Simulation summary

lithium sodium hafnium telluride (Li<sub>2</sub>Na<sub>2</sub>HfTe<sub>4</sub>) (space group C222) / PBEsol (remark: doubtful) / hole mass (harmonic mean over directions): 3.339 m_e
CaTa2O6 (space group C2/m) / PBEsol+U (remark: doubtful) / hole mass (harmonic mean over directions): 1.357 m_e
ordered Mg<sub>0.25</sub>Hg<sub>0.75</sub>S (space group P-43m) / MGGAC / hole mass (harmonic mean over directions): 0.390 m_e
Ti-Au-Al compound TiAuAl (space group F-43m) / rSCAN / hole mass (harmonic mean over directions): 1.669 m_e
Mg2CdZnSe4 (space group Cm) / EV93 / hole mass (harmonic mean over directions): 0.506 m_e
Pb<sub>3</sub>SSe<sub>2</sub> (space group C2/c) / BEEF-vdW (remark: doubtful) / hole mass (harmonic mean over directions): 0.165 m_e
Sr<sub>2</sub>LaSbO<sub>6</sub> (space group C2/m) / TASK (remark: doubtful) / hole mass (harmonic mean over directions): 1.787 m_e
Al<sub>2</sub>Si<sub>2</sub>O<sub>7</sub> (space group C2/m) / r²SCAN-L (remark: doubtful) / hole mass (harmonic mean over directions): 2.044 m_e
KC2S2 (space group I4/mmm) / r2SCAN / hole mass (harmonic mean over directions): 1.132 m_e
RbCdPO<sub>4</sub> (space group I-4) / TASK (remark: doubtful) / hole mass (harmonic mean over directions): 5.455 m_e
lithium potassium bismuth iodide (LiK<sub>2</sub>BiI<sub>6</sub>) (space group R3) / WC (remark: doubtful) / hole mass (harmonic mean over directions): 1.076 m_e
Mg<sub>4</sub>ZnS<sub>2</sub>Te<sub>3</sub> (space group R3m) / r2SCAN / hole mass (harmonic mean over directions): 0.414 m_e
Al3PAs2 (space group P3m1) / PBEsol / hole mass (harmonic mean over directions): 0.275 m_e / shear modulus (Hill average): 41.40 GPa / Young's modulus (Hill average): 105.3 GPa / elastic constant C11: 140.1 GPa / elastic constant C12: 49.52 GPa
strontium lead oxide (SrPbO<sub>2</sub>) (space group Pmc2<sub>1</sub>) / SCAN+rVV10 / hole mass (harmonic mean over directions): 0.372 m_e
SrB<sub>2</sub>SiS<sub>6</sub> (space group P1) / PBEsol (remark: doubtful) / hole mass (harmonic mean over directions): 1.341 m_e
sodium magnesium copper selenide (NaMgCuSe<sub>2</sub>) (space group P2/c) / MS-B86bl (remark: doubtful) / hole mass (harmonic mean over directions): 1.087 m_e
ordered CdS<sub>0.8</sub>Te<sub>0.2</sub> (space group R3m) / r2SCAN (remark: doubtful: the gap is so narrow that the bands may be inverted) / hole mass (harmonic mean over directions): 0.276 m_e
Zn2Cl3Br (space group Pmm2) / r²SCAN+D3(BJ) (remark: doubtful) / hole mass (harmonic mean over directions): 1.396 m_e
zirconium titanium nickel silicide (ZrTi<sub>2</sub>Ni<sub>3</sub>Si<sub>3</sub>) (space group P3m1) / r2SCAN / hole mass (harmonic mean over directions): 0.989 m_e
Cs2Ag2ZnHgSe4 (space group C222) / PBEsol (remark: doubtful: it relaxed to a cell whose proportions differ from the given one's by over 8%) / hole mass (harmonic mean over directions): 0.321 m_e / highest zone-centre vibration of the computed cell: 171.6 cm⁻¹ / energy of mixing from CsAgHgSe2 and CsAgZnSe2 in the I-4m2 structure: -9.588 meV/atom
ordered AlP<sub>0.8</sub>As<sub>0.2</sub> (space group R3m) / r2SCAN / hole mass (harmonic mean over directions): 0.390 m_e
YHOSe (space group P2<sub>1</sub>/m) / PBEsol (remark: doubtful) / hole mass (harmonic mean over directions): 0.794 m_e
Cd3HgZn2Te6 (space group P3m1) / r²SCAN+D3(BJ) / hole mass (harmonic mean over directions): 0.211 m_e
ordered SrS<sub>0.25</sub>Se<sub>0.75</sub> (space group P4/mmm) / r2SCAN / hole mass (harmonic mean over directions): 0.492 m_e / shear modulus (Hill average): 31.08 GPa / Young's modulus (Hill average): 76.22 GPa / elastic constant C11: 85.57 GPa / elastic constant C12: 37.43 GPa
Li2Ta2SeS3 (space group P3m1) / optB88-vdW / hole mass (harmonic mean over directions): 0.625 m_e
Sr2AuP (space group R-3m) / PBEsol / hole mass (harmonic mean over directions): 0.603 m_e / shear modulus (Hill average): 18.86 GPa / Young's modulus (Hill average): 47.99 GPa / energy relative to the Fm-3m structure: 59.53 meV/atom / Poisson's ratio (Hill average): 0.272
CsPOBrCl3 (space group P1) / r2SCAN (remark: doubtful) / hole mass (harmonic mean over directions): 6.623 m_e
RbMgAgTe2 (space group I-4m2) / TASK (remark: doubtful) / hole mass (harmonic mean over directions): 0.907 m_e
tricalcium tungstate (space group C2/m) / PBEsol (remark: doubtful) / hole mass (harmonic mean over directions): 4.352 m_e
dicalcium diphosphate (space group C2/m) / AM05 / hole mass (harmonic mean over directions): 2.411 m_e
silver uranium oxide (Ag<sub>2</sub>UO<sub>4</sub>) (space group I4/mmm) / BLYP / hole mass (harmonic mean over directions): 1.162 m_e
gallium orthovanadate (space group Cmcm) / r2SCAN / hole mass (harmonic mean over directions): 1.791 m_e / highest zone-centre vibration of the computed cell: 963.0 cm⁻¹